{"formula": "BaPtAu4", "sg": "Cmmm", "case": "at 2 GPa", "xc": "r2SCAN meta-GGA", "volume per atom [Å³ per atom]": 21.1}
{"formula": "MgBe2SeS2", "sg": "Cc", "xc": "PET-OMat-S (machine-learned potential)", "ΔE_mix vs. Cc MgBe2Se3 and Cc MgBe2S3 [meV atom⁻¹]": 2.952}
{"formula": "Y2In2GaN5", "sg": "R-3m", "case": "-2.25% biaxial strain in the (10-10) plane", "xc": "CHGNet 0.3.0 (machine-learned potential)", "volume per atom [Å³ per atom]": 12.9}
{"formula": "Pt4Pd", "sg": "R-3m", "xc": "DFT (PBEsol)", "density of states N(E) averaged over approximately EF ± 0.2 eV [states/eV per atom]": 1.813, "Voigt–Reuss–Hill shear modulus [GPa]": 68.44, "Hill-averaged Young's modulus [GPa]": 189.4, "second-order elastic constant C11 [GPa]": 386.4, "second-order elastic constant C12 [GPa]": 224.6, "second-order elastic constant C13 [GPa]": 211.3}
{"formula": "Al2PAsO8", "sg": "Cmmm", "case": "+3.6% shear strain between [001] and [100]", "xc": "PET-MAD-S 1.6 (machine-learned potential)", "softest optical mode frequency at q = 0 (negative if unstable) [cm-1]": 193.0}
{"formula": "Pd2Si", "sg": "P4/nmm", "xc": "PET-OMat-S (machine-learned potential)", "remark": "without LO-TO splitting", "highest-frequency Γ mode without LO–TO splitting [cm-1]": 416}
{"formula": "Au2GaAlO4", "sg": "P-6m2", "xc": "r2SCAN meta-GGA", "remark": "without LO-TO splitting", "highest-frequency Γ mode without LO–TO splitting [cm-1]": 785}
{"formula": "SrInClBr2", "sg": "P2_1/m", "case": "-1.2% biaxial strain in the (001) plane", "xc": "DFT (PBEsol)", "softest optical mode frequency at q = 0 (negative if unstable) [cm-1]": 26.62, "average high-frequency dielectric constant": 4.124, "static refractive index n(0) averaged over directions": 2.031}